DFT results

At the DFT-r2SCAN level, the (101) surface plane of copper aluminum selenide CuAlSe2 (P42/m, no. 84) (16.7 Å thick) shows a mean distance to the closest neighbouring atom of 2.292 angstrom, a slab thickness d between the centres of the outermost atoms of 15.77 angstrom and a minimum interatomic distance of 2.238 angstrom.
At the DFT-r2SCAN level, the La4AsTe3 (10-10) surface (R-3m, no. 166) (6.4 Å thick) shows a mean distance to the closest neighbouring atom of 3.073 angstrom, a slab thickness d between the centres of the outermost atoms of 9.555 angstrom and a minimum interatomic distance of 2.870 angstrom.
At the DFT-HSE06 level, the (110) surface of MgS2 (Pa-3) (8.6 Å film) shows a mean distance to the closest neighbouring atom of 2.218 angstrom, a slab thickness d between the centres of the outermost atoms of 8.347 angstrom and a minimum interatomic distance of 2.065 angstrom.
According to DFT-r2SCAN, the (001) surface of FeCu8 (I4/mmm) (7.1 Å film) (remark: not the ground state) has a mean distance to the closest neighbouring atom of 2.494 angstrom, a slab thickness d between the centres of the outermost atoms of 5.533 angstrom and a minimum interatomic distance of 2.480 angstrom.